Computed values

| compound | space group | case | theory | remark | result | observed |
|---|---|---|---|---|---|---|
| ZnSiO3 | P63/mmc | - | r2SCAN | - | K<sub>0</sub> 214 GPa | ZnSiO3 (ilmenite): bulk modulus 216 GPa (K' assumed 4, static compression XRD) |
| NiAu<sub>3</sub> | P4/nmm, no. 129 | - | r2SCAN | - | crystallographic density D<sub>x</sub> 17.06 g/cc; energy above the convex hull of competing phases 44 meV per atom; E<sub>coh</sub> 3.69 eV/atom; electronic DOS g(E<sub>F</sub>) 0.54 per eV per atom | - |
| Sn(NO<sub>3</sub>)<sub>2</sub> | P2<sub>1</sub>3, no. 198 | - | r2SCAN+rVV10 | - | calculated direct band gap 3.20 eV | - |
| BeSi2O5 | Pnma | - | r2SCAN | - | crystallographic density D<sub>x</sub> 3.38 g/cc; energy above the convex hull of competing phases 147 meV per atom; E<sub>coh</sub> 6.29 eV/atom | - |
| Y<sub>3</sub>ScCu<sub>4</sub>Ge<sub>2</sub>Si<sub>2</sub> | Cmc2<sub>1</sub>, no. 36 | - | r2SCAN+rVV10 | - | elastic shear modulus 64 GPa; Young's modulus E 158 GPa | - |
| Cs<sub>2</sub>SrCdI<sub>6</sub>(3-2-12) surface | R3, no. 146 | - | r2SCAN+rVV10 | - | surface energy 0.17 J m-2 | - |
| V<sub>3</sub>Mn<sub>3</sub>RuGa | R-3m, no. 166 | - | r2SCAN | - | crystallographic density D<sub>x</sub> 7.53 g/cc; E<sub>coh</sub> 4.38 eV/atom; electronic DOS g(E<sub>F</sub>) 0.60 per eV per atom | - |
| ordered Mg<sub>0.25</sub>Zn<sub>0.75</sub>Se(010) surface | Pmn2<sub>1</sub>, no. 31 | - | r2SCAN | - | surface energy 0.38 J m-2 | - |
| BaHgGe<sub>2</sub>O<sub>6</sub> | C2/c, no. 15 | - | r2SCAN | - | crystallographic density D<sub>x</sub> 6.34 g/cc; energy above the convex hull of competing phases 54 meV per atom; E<sub>coh</sub> 4.57 eV/atom | - |
| Cu3MnInSnO6 | C2 | - | r2SCAN+U | the magnetic order is undecided | max. atomic moment 4.28 Bohr magnetons; saturation magnetization 0.00 T; energy of the lowest non-ferromagnetic order relative to the ferromagnetic state -1 meV per magnetic atom | - |
| Mn2Co2Si | R-3m | (11-20) surface | r2SCAN | - | surface energy 2.08 J m-2 | - |
| K2BC3N3 | Fdd2 | - | AFQMC on the volume (with the RPA's size correction) | - | bulk modulus from auxiliary-field quantum Monte Carlo 28 GPa; equilibrium volume V<sub>0</sub> from auxiliary-field QMC 17.41 Å³ per atom; relative AFQMC correction to the equilibrium volume -1.9 % | - |
| Nb<sub>7</sub>O<sub>8</sub> | Cmmm, no. 65 | - | r2SCAN | - | average volume per atom 12.4 Å³ per atom | - |
| Pd<sub>2</sub>HfO<sub>6</sub> | Pbcn, no. 60 | - | r2SCAN | - | average volume per atom 11.1 Å³ per atom | - |
| GaGeTe | R-3m, no. 166 | - | vdW-DF3-opt2 | - | ΔE<sub>f</sub> -0.21 eV/atom | - |
| Ca2CuIn | Pmmn | - | r2SCAN | - | magnetic moment per atom 0.00 Bohr magnetons per atom | - |
| KTlRhMo<sub>2</sub>O<sub>3</sub>(PO<sub>4</sub>)<sub>3</sub> | P2<sub>1</sub>/m, no. 11 | - | r2SCAN+U | - | crystallographic density D<sub>x</sub> 4.64 g/cc | - |
| MoFeO4 | P-1, triclinic | - | r2SCAN+U | - | ΔE<sub>f</sub> -1.82 eV/atom | MoFeO4 (phase not stated): formation enthalpy -255.3 kcal/mol (298 K) |
| Al<sub>2</sub>IrO<sub>6</sub> | P-31c, no. 163 | - | HSE06 | - | calculated direct band gap 1.28 eV | - |
| YCo<sub>2</sub>Cu<sub>3</sub> | Cmmm, no. 65 | - | PBEsol | - | calculated band-gap energy 0.00 eV | - |
| Fe<sub>4</sub>Al | I4/m, no. 87 | - | r2SCAN | - | crystallographic density D<sub>x</sub> 6.83 g/cc; energy above the convex hull of competing phases 68 meV per atom; E<sub>coh</sub> 4.54 eV/atom; electronic DOS g(E<sub>F</sub>) 0.64 per eV per atom | - |
| CoSe | P-3m1 | - | r2SCAN+rVV10 | the magnetic order is undecided | magnetic moment per atom 0.00 Bohr magnetons per atom | - |
| VPt<sub>2</sub>Sb<sub>3</sub> | P2<sub>1</sub>/m, no. 11 | - | r2SCAN+rVV10 | - | ΔE<sub>f</sub> -0.46 eV/atom | - |
| Nb2CrC3 | I4/mmm | - | r2SCAN | - | ΔE<sub>f</sub> -0.38 eV/atom | - |